Calculated properties

S1 Zr3 (I-4, no. 82)
functional: DFT-r2SCAN
product of resistivity and electron mean free path along the least favourable axis: 36.1 ×10⁻¹⁶ Ω m²

Mn1 Pd1 Rh6 (P4/mmm, no. 123)
functional: DFT-r2SCAN
product of resistivity and electron mean free path along the least favourable axis: 7.11 ×10⁻¹⁶ Ω m²

Ca2 Ir1 Rh3 Si4 (P-4m2, no. 115)
functional: DFT-r2SCAN
product of resistivity and electron mean free path along the least favourable axis: 43.0 ×10⁻¹⁶ Ω m²

Co1 Rh5 Ti6 (Cmmm, no. 65)
functional: DFT-r2SCAN
product of resistivity and electron mean free path along the least favourable axis: 12.8 ×10⁻¹⁶ Ω m²